Computed values

[HSE] Pd2CuAu in R3m: calculated energy gap = 0.00 eV
[r²SCAN] Y3Mg2Au3 in P63/mcm: calculated energy gap = 0.00 eV
[HSE] CaP4O11 in Cmce: calculated energy gap = 7.41 eV
[HSE] Rb2Na3H5 in C2/m: calculated energy gap = 4.18 eV